Calculated properties

At the r2SCAN level, cleavage through a sheet of interstitial H in the (0001) plane of SiC (P63mc) (4H polytype, 12.2 H per nm² or 1 per primitive cell of the plane, neutral cell, cut between atomic planes 1.89 Å apart, with Si outermost on one side and C on the other, with H on the relaxed surface after cleaving) (remark: may depend on the slab's thickness; on a k-mesh that may miss the band edges) shows a calculated band gap of the slab (with its surface states) of 1.34 eV.
According to r2SCAN, the recoil ejection of F from the surface of initially clean asymmetric-dimer Si(100)-p(2×2) with HF added to a coverage of 5.1 × 10¹⁴ cm⁻² (kick along the outward normal to the F atom, which has 1 F-Si bond to the surface and is outermost, 1.18 nm² cell at 0 K) (remark: on a coarse k-mesh that may miss the band edges) has a calculated band gap of the slab (before the kick) of 1.72 eV.
According to r2SCAN, the (211) surface of sodium chloride NaCl (Fm-3m, #225) (16.0 Å slab, with a stepped cut in a cell of 7.92 × 9.69 Å) (remark: on a k-mesh that may miss the band edges) has a calculated band gap of the slab (with its surface states) of 5.25 eV.
According to r2SCAN, the recoil ejection of F from the surface of α-cristobalite SiO2(101) with 4.9 F per nm² (kick 25° from the outward normal at a random open azimuth to the F atom, which has 1 F-Si bond to the surface and is outermost, 1.63 nm² cell at 0 K) (remark: on a coarse k-mesh that may miss the band edges) has a calculated band gap of the slab (before the kick) of 7.09 eV.